{"compound": "rock-salt GaTe", "space_group": "Fm-3m", "system": "I at the Te position (I_{Te}), 1-in-16 replacement", "method": "r2SCAN", "remark": "doubtful", "ΔE_sub [eV]": 0.07}
{"compound": "alpha-Sn", "system": "substitutional Ca impurity (Ca_{Sn}), 1-in-32 replacement", "method": "vdW-DF-cx", "ΔE_sub [eV]": 0.86}
{"compound": "Ag2HgBr4", "space_group": "I-42m", "system": "(101) surface, 16.1 Å film", "method": "LDA", "remark": "doubtful: it includes the strain energy of another functional's geometry", "E_surf [J m-2]": 0.15}
{"compound": "Ti3Nb2C2N3", "space_group": "I4/mmm", "system": "O substituting for N (next to 2 Nb and 4 Ti), 1 in 15", "method": "vdW-DF2", "DOS within ~0.4 eV of EF [states/eV per atom]": 0.411}
{"compound": "Ni3AgCu4", "space_group": "Pmm2", "method": "r2SCAN", "ΔHf [eV atom⁻¹]": 0.12}
{"compound": "Ag1 Ga2 Pt3", "space_group": "P4/mmm", "method": "r2SCAN", "ΔHf [eV atom⁻¹]": -0.46}
{"compound": "YScTe", "space_group": "P4/nmm", "system": "neutral Sc-on-Y antisite, 24-atom cell", "method": "r2SCAN+SOC", "DOS within ~0.4 eV of EF [states/eV per atom]": 0.813}
{"compound": "ordered Sn0.25Ge0.75", "space_group": "Cm", "system": "Bi at the Ge position (Bi_{Ge}) (site 10 of 12), 1-in-36 replacement", "method": "HSE06", "DOS within ~0.4 eV of EF [states/eV per atom]": 0.099}
{"compound": "TiSn3S4Se4", "space_group": "Pm", "system": "Sb substituting for Sn (site 3 of 3), 1 in 6", "method": "vdW-DF2", "remark": "doubtful: it includes the strain energy of another functional's geometry", "ΔE_sub [eV]": 0.59}
{"compound": "Ag1 Ni8 Y3", "space_group": "R3m", "system": "Sr at the Y position (Sr_{Y}) (next to 12 Ni and 4 Y), 1-in-9 replacement", "method": "r2SCAN", "ΔE_sub [eV]": 1.68}
{"compound": "Ni1 P2 Y1", "space_group": "I-4m2", "system": "As at the P position (As_{P}), 1-in-18 replacement", "method": "r2SCAN+SOC", "remark": "doubtful: it includes the strain energy of another functional's geometry", "ΔE_sub [eV]": 0.41}
{"compound": "Br3 Na1 Sn1", "space_group": "Cmc21", "system": "2D sheet, number of layers: 1", "method": "TASK", "ionization potential [eV]": 6.63}